We ran r²SCAN on Rb4K2Be2O5 (C2/m) and found that its formation energy is -1.78 eV atom⁻¹.